Simulation summary

| Compound | Symmetry | Theory | Theoretical lowest direct bandgap [eV] |
|---|---|---|---|
| monoclinic Rb2Be2O3 | P2_1/c, no. 14 | r²SCAN | 4.04 |